DFT results

Ag12Zn3Sn (space group P4/mmm), neutral Zn-on-Ag antisite (site 5 of 5), 32-atom cell, from the pure elements
functional: GGA-PBEsol
defect formation energy: 0.01 eV

Hf3Pd4Bi2Sb2 (space group Fmm2), neutral palladium vacancy (VPd), 33-atom cell, from the pure elements
functional: PET-MAD-S 1.6 (machine-learned potential)
defect formation energy: 1.64 eV